compound, symmetry, case, functional, remark, result
Ta2CdC, P-3m1, (0001) surface, PBEsol, -, surface energy per unit area 0.79 J m-2
CGdLi₁₇O₃₅Ta₁₈, "Cm, no. 8", -, r2SCAN, -, density ρ 9.68 g/cm³; energy above the lowest-energy combination of other phases 68 meV per atom; atomisation energy per atom 6.41 eV atom⁻¹
(0001) AlFe₆Ge surface, "P-6m2, no. 187", -, r2SCAN, -, surface energy per unit area 1.84 J m-2
Ba₃Si₂Te₂, "P2/c, no. 13", -, r²SCAN+rVV10, -, density ρ 4.25 g/cm³; energy above the lowest-energy combination of other phases 116 meV per atom; atomisation energy per atom 4.33 eV atom⁻¹
Al₃LuTe₆, "P-31c, no. 163", -, r²SCAN+rVV10, -, magnetization M 0.00 μ_B/atom
(101) Co₂NiTi surface, "P4/mmm, no. 123", -, r2SCAN, -, surface energy per unit area 2.75 J m-2
SrLaAlO4, Cmcm, (010) surface, r2SCAN, -, surface energy per unit area 0.86 J m-2
RbNa2Al4Ti6N13, P3m1, -, r²SCAN+rVV10, -, elongation of the Wulff shape 1; fraction of the Wulff shape covered by the predominant {hkl} family 60 %; ΔE_f (5 nm particle) -1.398 eV atom⁻¹; equilibrium morphology sphericity 0.72
S₆TeZn₅, "P4₂/mmc, no. 131", -, r²SCAN+rVV10, -, V/N 20.8 Å^3/atom
C₃IY₂, "C2/m, no. 12", -, rev-vdW-DF2, -, V/N 19.0 Å^3/atom
TmPS, Pnma, -, HSE06, 4f levels left out, computed minimum direct band gap 0.43 eV
TlInTeO6, P42nm, (100) surface, r²SCAN+rVV10, -, surface energy per unit area 1.25 J m-2
(101) Ge₂I₂₄Mn₁₃ surface, "P-1, no. 2", -, r²SCAN+U+rVV10, -, surface energy per unit area 0.19 J m-2
Co₂O₄Sr, "P2₁/m, no. 11", -, r²SCAN+U, -, elastic shear modulus 88 GPa; modulus of elasticity in tension 224 GPa
(001) B₃Co₂NiTaW₂ surface, "P2₁/c, no. 14", no spin, r2SCAN, -, surface energy per unit area 3.74 J m-2
PtAg2S, Cmcm, -, r2SCAN, -, magnetization M 0.00 μ_B/atom
InGa3O6, P-1, Zn on Ga's site, "the study of a defect (r²SCAN, against HSE06's band edges, with one trapped carrier's self-interaction removed)", -, "defect formation energy E_f (E_F at midgap, most favorable chemical potentials) 1.67 eV"
(20-1) Cu₁₁Ge₃NiSb surface, "P2₁/m, no. 11", no spin, r2SCAN, -, surface energy per unit area 0.99 J m-2
Ca₇CuO₁₆Zn₈, "P1, no. 1", -, r²SCANh, -, heat of formation -2.21 eV atom⁻¹
AsB₅N₄Zr₈, "P-3m1, no. 164", -, r2SCAN, -, V/N 12.4 Å^3/atom
CuMgO₁₀Se₃Te, "P1, no. 1", -, r²SCAN+U+rVV10, -, E_exfol 33.9 meV/Å²; non-dispersion part of the exfoliation energy 17.5 meV/Å²
Er₂OsPt, "Fm-3m, no. 225", -, r2SCAN, 4f moments left out, magnetization M 0.00 μ_B/atom
Ag₁₅Pd, "P-6m2, no. 187", -, r²SCAN+rVV10, -, elongation of the Wulff shape 1; particle flatness (Wulff model) 1; fraction of the Wulff shape covered by the predominant {hkl} family 39 %; weighted surface energy of the Wulff shape 1.27 J m-2; ΔE_f (5 nm particle) 0.155 eV atom⁻¹; equilibrium morphology sphericity 0.95
(120) CuIrTe₂ surface, "Pnnm, no. 58", -, r²SCAN+rVV10, -, WF 4.63 eV
AgIrLa₂, "P2₁/m, no. 11", -, r2SCAN, -, K_0 60 GPa
Ga₂O₇Sc₂Zn, "P6₃mc, no. 186", -, r2SCAN, -, V/N 11.2 Å^3/atom
Mn5Al8, I-43m, -, r2SCAN, -, magnetization M 0.00 μ_B/atom
orthorhombic MgSiN2, Pna21, interstitial H, r2SCAN, -, H-induced change in net cell magnetic moment (one atom added) 1 μB
P₃S₆Tm₆Y, "P-31m, no. 162", -, r2SCAN, -, density ρ 6.06 g/cm³; energy above the lowest-energy combination of other phases 11 meV per atom
La2Pd2O7, Fd-3m, -, r2SCAN, -, magnetization M 0.00 μ_B/atom
(101) Ca₉Ge₂S₈ surface, "P2, no. 3", -, r2SCAN, -, surface energy per unit area 0.50 J m-2
(0001) AlGaS₂Se surface, "P-3m1, no. 164", -, r²SCAN+rVV10, about 2.2 eV less on a face of like energy, ionization potential (semilocal DFT) 7.50 eV; electron affinity E_ea calculated with a semilocal XC functional 5.26 eV